First-principles data

Q: What does HSE06 give for HgPb5Se6 (space group C2/m)?
A: The a is 7.493 Å, the cell parameter along the b axis is 12.87 Å, the c is 7.536 Å, the density is 8.316 g/cm³, the ⟨d_NN⟩ is 2.954 Å and the conventional-cell β is 109.9 °.

Q: What does PBEsol give for AlGa2Te4 (space group Fmm2)?
A: The a is 8.408 Å, the cell parameter along the b axis is 9.517 Å, the c is 10.73 Å, the density is 5.238 g/cm³ and the ⟨d_NN⟩ is 2.651 Å.

Task: estimate the r2SCAN+D3(BJ) result for TaNbMoS6 (space group Cm).
Answer: a 12.20 Å, cell parameter along the b axis 3.357 Å, c 9.782 Å, density 5.356 g/cm³, ⟨d_NN⟩ 2.410 Å and conventional-cell β 119.6 °

Q: What does r2SCAN give for Ga6O (space group R-3m)?
A: The a is 7.334 Å, the c is 18.40 Å, the density is 5.050 g/cm³ and the ⟨d_NN⟩ is 2.100 Å.